First-principles data

[PBEsol+DMFT] Zr2Ir2CoNiAl2 (P-4m2): largest lasting magnetic moment of any d shell in the paramagnetic regime = 0.752 Bohr magnetons, maximum equal-time d-shell moment = 1.539 Bohr magnetons, QP mass enhancement = 1.851
[PBEsol+DMFT] Ti2V2Mn (110) surface (I4/mmm), slab thickness = 6.4 Å: largest lasting magnetic moment of any d shell in the paramagnetic regime = 1.889 Bohr magnetons, maximum equal-time d-shell moment = 2.680 Bohr magnetons, QP mass enhancement = 1.910
[PBEsol+DMFT] La2ScFeO6 (P-1), neutral O self-interstitial, 30-atom simulation cell (remark: not the ground state): largest lasting magnetic moment of any d shell in the paramagnetic regime = 4.676 Bohr magnetons, maximum equal-time d-shell moment = 4.706 Bohr magnetons
[PBEsol+DMFT] CaNi2In2 (I4/mmm): largest lasting magnetic moment of any d shell in the paramagnetic regime = 0.085 Bohr magnetons, maximum equal-time d-shell moment = 0.966 Bohr magnetons, QP mass enhancement = 1.314
[PBEsol+DMFT] TaCr2 (Fd-3m), Mn substituting for Cr, 1 in 16: largest lasting magnetic moment of any d shell in the paramagnetic regime = 0.513 Bohr magnetons, maximum equal-time d-shell moment = 2.061 Bohr magnetons
[PBEsol+DMFT] MnFe2Pt (100) surface (I4/mmm), slab thickness = 3.6 Å (remark: not the ground state): largest lasting magnetic moment of any d shell in the paramagnetic regime = 4.036 Bohr magnetons, maximum equal-time d-shell moment = 4.106 Bohr magnetons
[PBEsol+DMFT] Mn4FeAl5 (P4/mmm), neutral Al vacancy (site 1 of 3), 40-atom cell: largest lasting magnetic moment of any d shell in the paramagnetic regime = 2.533 Bohr magnetons, maximum equal-time d-shell moment = 2.946 Bohr magnetons
[PBEsol+DMFT] BaRuV2O8 (10-10) surface (P-3m1), slab thickness = 4.8 Å: largest lasting magnetic moment of any d shell in the paramagnetic regime = 0.941 Bohr magnetons, maximum equal-time d-shell moment = 1.643 Bohr magnetons
[PBEsol+DMFT] indium(III) arsenide, In-site Mn, 12.5% Mn doping: largest lasting magnetic moment of any d shell in the paramagnetic regime = 4.513 Bohr magnetons, maximum equal-time d-shell moment = 4.577 Bohr magnetons
[PBEsol+DMFT] Mg4FeRh5 (P4/mmm): largest lasting magnetic moment of any d shell in the paramagnetic regime = 2.836 Bohr magnetons, maximum equal-time d-shell moment = 2.990 Bohr magnetons
[PBEsol+DMFT] HfFe4Pt (F-43m): largest lasting magnetic moment of any d shell in the paramagnetic regime = 1.404 Bohr magnetons, maximum equal-time d-shell moment = 2.171 Bohr magnetons
[PBEsol+DMFT] CoPt2 (100) surface (I4/mmm), slab thickness = 4.0 Å: largest lasting magnetic moment of any d shell in the paramagnetic regime = 1.928 Bohr magnetons, maximum equal-time d-shell moment = 2.105 Bohr magnetons
[PBEsol+DMFT] HfNbTi2O8 (Pmm2), neutral Ti vacancy (site 2 of 2), 24-atom simulation cell: largest lasting magnetic moment of any d shell in the paramagnetic regime = 0.013 Bohr magnetons, maximum equal-time d-shell moment = 1.199 Bohr magnetons
[PBEsol+DMFT] L10 NiFe, Ni-site Re, 25% Re doping: largest lasting magnetic moment of any d shell in the paramagnetic regime = 1.547 Bohr magnetons, maximum equal-time d-shell moment = 2.261 Bohr magnetons
[PBEsol+DMFT] Sr2FeNbO6 (Fm-3m) (remark: not the ground state): largest lasting magnetic moment of any d shell in the paramagnetic regime = 4.663 Bohr magnetons, maximum equal-time d-shell moment = 4.695 Bohr magnetons
[PBEsol+DMFT] MnFe3Se4 (P-42m), Mn-site In, 1/4 substitution: largest lasting magnetic moment of any d shell in the paramagnetic regime = 2.499 Bohr magnetons, maximum equal-time d-shell moment = 2.740 Bohr magnetons